Simulation summary

CdAgZn in P-6m2 was studied in AM05, where its computed band gap equals 0.00 eV.
wurtzite beryllium oxide in P63mc ((11-20) plane strained biaxially by +1.5%, remaining dimensions unchanged) was studied in Tersoff (force field), where its elastic strain energy equals 5.485 meV per atom and its average in-plane stress (tensile positive) equals 7.662 GPa.
Within RPA@r2SCAN, VNi in Cmmm (remark: doubtful: it includes the strain energy of another functional's geometry) is found to have a formation energy from the elements of -0.08 eV per atom.
CsBaHgSb in F-43m was studied in LDA, where its volume per atom equals 35.9 Å³/atom.
Sc2SnN in R-3m was studied in r2SCAN+D3(BJ)-ATM, where its volume per atom equals 16.8 Å³/atom.
Cd3Zn3S2Te4 in P3m1 (+2.25% shear deformation between [1-100] and [0001]) was studied in PBEsol, where its lowest optical phonon frequency at Γ (imaginary shown as negative) equals 19.91 cm^-1.
Within r2SCAN, CsRbSrSe2O8 in R3m is found to have a formation energy from the elements of -1.69 eV per atom.
Within PBEsol, GaAlB2Sb4 in Amm2 is found to have a volume per atom of 23.0 Å³/atom.
Within r2SCAN, Cs4AuCuAs2 in C2/m (uniaxial strain ∥ [100]: -0.75%) is found to have a static dielectric constant of 12.3.
Within LDA, AgInSnTe4 in I-4 is found to have a single-crystal elastic constant C13 of 25.96 GPa, a single-crystal elastic constant C33 of 47.07 GPa, a single-crystal elastic constant C44 of 22.44 GPa, a Poisson's ratio (Hill) of 0.282, a longitudinal wave velocity of the polycrystalline aggregate of 2.989 km s⁻¹ and a polycrystalline shear wave velocity of 1.646 km s⁻¹.
Within HISS, In3AlAs3P in Pmm2 is found to have a highest Γ-point phonon frequency of the simulation cell of 386.8 cm^-1 and an In3AlP4–In3AlAs4 mixing energy (Pmm2 endmembers as reference) of 3.962 meV per atom.
Mg2Zr2Ga in I4/mmm was studied in r2SCAN, where its N(E) within ~0.2 eV of E_F equals 0.606 states/eV per atom.
Ba2MgTeO6 in C2/m (in the unit cell of Sr2MgTeO6) was studied in HSE06, where its avg. NN distance r_NN equals 2.095 Å and its average nearest-neighbor distance at the 12-coordinate Ba site equals 2.800 Å.
Within PBEsol, SnSi4C5 in I-4m2 is found to have an effective mass of electrons of 0.29 mₑ.
Within r2SCAN, Mg2W3O8 in P63mc (remark: doubtful: the cells may differ in a second way, such as a distortion that only some of them made, so their differences needn't come from the stated change) is found to have a computed band gap of 1.27 eV.
Ru3Cu2Ag in P3m1 was studied in r2SCAN, where its net magnetization equals 0.21 μB per atom.
Within SCAN+rVV10, GaSbO4 (gallium antimonate) in C2/m (remark: doubtful: it includes the strain energy of another functional's geometry) is found to have a formation energy from the elements of -1.73 eV per atom.
CaAgMgSi2 in I-4m2 was studied in r2SCAN (remark: without LO-TO splitting), where its highest phonon wavenumber at q = 0 (without LO–TO splitting) equals 458 cm^-1.
Within HSE06, Mg2Zn4S5Se in Pmm2 is found to have a formation energy from the elements of -0.93 eV per atom.
Within r2SCAN, RhPd5 in P4/mmm ((100) biaxial strain, ε = -1%) is found to have a N(E) within ~0.2 eV of E_F of 1.895 states/eV per atom, an elastic strain energy of 2.519 meV per atom and an average in-plane stress (tensile positive) of -2.720 GPa.
CsYW2O8 in P-3m1 was studied in r2SCAN, where its static dielectric constant equals 6.1.
Na2Li2SrP2 in R-3m was studied in PBEsol, where its volume per atom equals 20.5 Å³/atom.
Pt4Zn3Al in I4/mmm was studied in optPBE-vdW (remark: without LO-TO splitting), where its highest phonon wavenumber at q = 0 (without LO–TO splitting) equals 286 cm^-1.
Nb3V in Cmcm was studied in HISS, where its N(E) within ~0.2 eV of E_F equals 1.181 states/eV per atom.
Within HSE06, CsLiMgO2 in C2/m (remark: without LO-TO splitting) is found to have a highest phonon wavenumber at q = 0 (without LO–TO splitting) of 574 cm^-1.
Within r2SCAN, Mn2B (dimanganese boride) in I4/mcm is found to have a N(E) within ~0.2 eV of E_F of 0.773 states/eV per atom.
Within SevenNet-l3i5 (machine-learned potential), VSnO2 in R-3m is found to have a lowest optical phonon frequency at Γ (imaginary shown as negative) of 59.03 cm^-1.
Cs2SrSnCl6 in Fm-3m was studied in r2SCAN, where its directionally averaged hole effective mass (harmonic mean) equals 0.812 mₑ.
Sc4AlN5 in I4/m was studied in HSE06, where its volume per atom equals 10.8 Å³/atom.
Sr5MgS6 in C2/m (uniaxial strain ∥ [010]: +2.4%) was studied in HSE06, where its volume per atom equals 26.1 Å³/atom.
MgLa2Y in P4mm ((001) plane strained biaxially by +1.6%, remaining dimensions unchanged) was studied in PBEsol (remark: without LO-TO splitting), where its highest phonon wavenumber at q = 0 (without LO–TO splitting) equals 196 cm^-1.
Ni7Al in I4/mmm ((100) biaxial strain, ε = -1.5%) was studied in PBEsol+SOC, where its N(E) within ~0.2 eV of E_F equals 1.300 states/eV per atom, its largest on-site spin moment equals 0.454 μB and its largest single-atom μ_orb (magnitude) equals 0.037 μB.